When the Si-N cleavage reaction in the SiN_x wet etch by aqueous HF (model cluster Si(OH)3-N(SiH3)2) (microsolvated by 3 extra waters, 1 mol/L etchant, associative route) is calculated with PBE0-D3(BJ)/SMD//B3LYP-D4 (remark: this method missed its lab check), the ΔGRC relative to isolated reactants (T = 25 °C) is 13.9 kJ/mol, the first transition-state Gibbs energy referenced to infinitely separated reactants (silicon–fluorine bond formation and 2 hydrogen transfers, 25 °C) is 63.1 kJ/mol, the ΔG of the first intermediate (adduct) vs. separated reactants at 25 °C is 42.6 kJ/mol, the free energy of the hydrogen-transfer transition state TS2 with respect to the isolated reactants at 25 °C is 59.4 kJ/mol, the relative Gibbs energy of the adduct INT2 (25 °C, separated reactants as zero) is 21.8 kJ/mol and the ΔG(separated reactants → Si-N cleavage TS3) at 25 °C is 22.5 kJ/mol.

When the aqueous oxidation of the Si-H bond of Si(SiH3)3-H (a cluster model of silicon) by H2O2 with HF (3 further explicit waters, etchant at 1 mol/L, its parts already together, one-step oxidation) is calculated with ωB97M-V/C-PCM//B3LYP-D4 (remark: this method missed its lab check), the ΔGRC relative to isolated reactants (T = 25 °C) is 31.8 kJ/mol and the ΔG of the product complex vs. separated reactants (25 °C) is -380.3 kJ/mol.

We ran ωB97M-V/C-PCM//B3LYP-D4 on hydrolytic cleavage of the hafnium–oxygen bond of the HfO2 model compound Hf(OH)2F-OHf(OH)3 by H3O⁺ in aqueous acid (reactants plus 3 explicit H2O, etchant conc. 1 M, hydrolysis route) (remark: this method missed its lab check; includes the metal's uptake of water; the metal may hold too few waters; forms with a further bridge, which can be much lower, were left out) and found that its ΔGRC relative to isolated reactants (T = 25 °C) is -186.8 kJ/mol, its free energy barrier to Hf–O bond breaking measured from the isolated reactants at 25 °C is -116.1 kJ/mol and its ΔG of the product complex vs. separated reactants (25 °C) is -131.9 kJ/mol.

We ran LC-ωPBE-D3(BJ)/SMD//B3LYP-D4 on the aqueous cleavage of the Ga-O bond of Ga(OH)2(H2O)-OSn(OH)3 (a cluster model of an oxide of In, Ga, Zn or Sn, such as IGZO or ITO) by acid hydrolysis with H3O⁺ (reactants plus 3 explicit H2O, etchant conc. 1 M, hydrolysis route) (remark: this method missed its lab check; includes the metal's uptake of water; the metal may hold too few waters; forms with a further bridge, which can be much lower, were left out) and found that its ΔGRC relative to isolated reactants (T = 25 °C) is -56.4 kJ/mol, its free energy barrier to Ga–O bond breaking measured from the isolated reactants at 25 °C is -8.4 kJ/mol and its ΔG of the product complex vs. separated reactants (25 °C) is -35.9 kJ/mol.